Simulation summary

Formula; Case; Method; Remark; Result
indium gallium oxide (amorphous, 1 In per 1 Ga); "O atom (neighbours Ga at 1.87 Å (which has 3 O), In at 2.26 Å (6 O), In at 2.27 Å (6 O), In at 2.39 Å (6 O); 2.6 Å from the defect) at an O vacancy (charge +1; the missing O was bonded to 1 In and 2 Ga; nearest metals Ga at 1.9 Å, Ga at 2.0 Å, In at 2.5 Å, In at 2.9 Å and Ga at 3.2 Å)"; LAK on r2SCAN geometries; "not checked against measurements; a learned potential made the glass; it may ionize in a larger cell; this form is never the stable one in HSE06"; "¹⁷O Fermi contact term -82.0 MHz; principal value of A(¹⁷O) with the smallest magnitude -71.0 MHz; intermediate-magnitude principal component of the oxygen-17 hyperfine interaction -72.0 MHz; largest-magnitude principal component of the oxygen-17 hyperfine interaction -103 MHz"
non-crystalline Al2O3 carrying 7.2 fluorine atoms per nm² of surface; Al atom (bonded to 2 C and Cl, and to F of the surface) of intact adsorbed AlMe2Cl, coverage = 0.90/nm2; r2SCAN ΔSCF on r2SCAN+rVV10 geometries; "not checked against measurements; one small patch, and a learned potential made the glass; the surface is metastable, as it has a lower form; a bond of the surface opens"; "Al 2p3/2 XPS chemical shift vs. gas-phase Al(CH3)2Cl (its Al bonded to 2 C and Cl) -0.37 eV; initial-state part of the Al 2p3/2 shift (relative to Al bonded to 2 C and Cl in gaseous AlMe2Cl) 0.38 eV; final-state (screening) part of the Al 2p3/2 shift (relative to Al bonded to 2 C and Cl in gaseous AlMe2Cl) -0.75 eV"
surface reaction HCOOH* + F* ⟶ HCOO* + HF* on the Mo(111) slab; -; optB88-vdW//rev-vdW-DF2; not checked against measurements; ΔE_r (each adsorbed species calculated separately) 0.50 eV
reaction RuCl2(NH2)⁺(g) → RuCl(NH2)⁺(g) + Cl(g); -; ωB97M-V//ωB97X-D3(BJ); not checked against measurements; energy of dissociation at 0 K 2.84 eV
clean surface of InGaZnO4 in the amorphous phase; "surface In atom (bonded to 4 O, and to N of the adsorbate; 1.1 Å below the adsorbate-free surface's top heavy atom) beside intact adsorbed Sn(NMe2)4, coverage = 0.86/nm2"; r2SCAN+rVV10; one small patch, and a learned potential made the glass; "shortest In–O bond length 2.00 Å; max. In-O bond distance 2.33 Å; surface–adsorbate In–N bond length 2.20 Å"
C6H6 on CsCl-type RuSi(110) terminated by both Ru and Si; -; rev-vdW-DF2; this method missed its lab check; "adsorption energy, with more negative values meaning stronger binding -0.74 eV; energy of formation from CH4(g) and H2(g) 5.62 eV"
gas-phase dissociation GaMe(hfac)⁺ → Ga(hfac) + CH3⁺; hfac: hexafluoroacetylacetonato; ωB97M-V//ωB97X-D3(BJ); not checked against measurements; energy of dissociation at 0 K 4.39 eV
gaseous Y(OH)2⁺; singlet, cation of: dihydroxoyttrium; ωB97X-D3(BJ); -; "charge on the Y atom from Hirshfeld population analysis (HPA) 1.42 e; Hirshfeld partial charge of each hydroxide ligand -0.21 e"
O-O dimer formed by self-trapped holes (peroxide, defect charge +2) in an amorphous oxide with cation ratio In:Ga:Zn = 3:2:1; localized within a few Å of an O site at the valence band maximum, originally coordinated by one Zn (1.90 Å) and two In (2.08, 2.10 Å), Fermi level at the CBM, referenced to the defect-free film; HSE06; "a learned potential made the glass; not checked against measurements, and a related check on crystals missed; one site in one model"; formation energy of the defect in the +2 charge state 2.78 eV
hydroxylated monoclinic ZrO2(-111), with 4.5 bridging OH per nm²; "Si atom (bonded to N and 3 C; one of 2 alike) of intact adsorbed SiMe3(NHSiMe3), coverage 0.75 per nm²"; HSE06 ΔSCF on r2SCAN+rVV10 geometries; "not checked against measurements; a bond of the surface opens"; core-level Si 2p3/2 binding-energy shift (relative to Si bonded to N and 3 C in gaseous SiMe3(NHSiMe3)) -0.27 eV
Y/Ta co-substituted ZrO2 (monoclinic, P21/c) with cation fractions of 6.25% and 6.25%, respectively; unstressed, disorder represented by a single Zr28Y2Ta2O64 quasirandom cell; HSE06; not checked against measurements; "short lattice constant of the pseudocubic cell 5.157 Å; intermediate pseudo-cubic cell parameter 5.201 Å; largest of the three pseudocubic cell lengths 5.331 Å"
amorphous HfO2 with 6.7 F per nm²; reaction Hf(CO)2* + 4 F* → Hf vacancy + HfF4(CO)2(g) at a top Hf atom (originally bonded to 5 F and 1 O), 1.19 nm² cell; ωB97M-V//r2SCAN+rVV10; "not checked against measurements; a state may be metastable; one patch of a glass that a learned potential made; the surface is metastable, as it has a lower form"; desorption energy of the volatile etch product 4.00 eV
otherwise Cl-covered Si(001)-2×1; "reaction C2H4(g) → C2H4* (addition to dangling bonds; one C atom bonds to each site) at the two atoms of one dimer (bare Si and bare Si), 2.36 nm² cell"; transition-state theory on HSE06-D3(BJ)//r2SCAN+rVV10; r2SCAN+rVV10 missed its lab check on barriers; "base-10 log of the elementary-step rate constant, in s⁻¹, from the adsorbed initial state at 400 °C 12.0; base-10 log of the elementary-step rate constant, in s⁻¹, from the adsorbed initial state at 600 °C 12.1; base-10 log of the elementary-step rate constant, in s⁻¹, from the adsorbed initial state at 800 °C 12.1; base-10 log of the elementary-step rate constant, in s⁻¹, from the adsorbed initial state at 1000 °C 12.2"
F occupying the oxygen site in amorphous 3:1:1 In-Ga-Zn oxide; on a fourfold-coordinated O site with Zn (2.00, 2.06 Å) and In (2.12, 2.21 Å) neighbors in the defect-free host; r2SCAN; "a learned potential made the glass; not checked against measurements; one site in one model; in a larger cell the conduction band may take its electrons"; (+1/-1) defect level below the bottom of the conduction band -0.96 eV
the aqueous cleavage of the Si-H bond of Si(OSiH3)(SiH3)2-H (a cluster model of silicon's native oxide) by HF2⁻; 3 further explicit waters, etchant at 1 mol/L, associative path; ωB97M-V/C-PCM//B3LYP-D4; "this method missed its lab check; rough, as its top isn't a saddle"; "Gibbs energy of activation at 25 °C taken as the largest increase from the reactants or any preceding minimum 91.9 kJ/mol; log10(k_Eyring/s⁻¹) per bond at 25 °C with 1 mol/L etchant -3.3"
amorphous SiO2 surface bearing 4.1 OH groups per nm²; "RuO4 adsorbed on a full inhibitor layer of octylphosphonic acid (bound by OctPO3H2 + OH* → PC8H18O3* + H2O; 4.1 per nm²), less one molecule per cell,, slab cell with a surface area of 1.45 nm²"; transition-state theory on r2SCAN+rVV10; "not checked against measurements; one patch of a glass that a learned potential made; the reference layer relaxed to a lower form; the slab has a lower form; with estimated vibrations"; "Arrhenius activation energy of molecular desorption at 250 °C 0.49 eV; log10 of the pre-exponential for desorption of the adsorbed molecule without reaction, in s⁻¹, at 250 °C 15.4; log10(k_des/s⁻¹) for molecular desorption at 150 °C 9.5; log10(k_des/s⁻¹) for molecular desorption at 250 °C 10.6; log10(k_des/s⁻¹) for molecular desorption at 350 °C 11.4"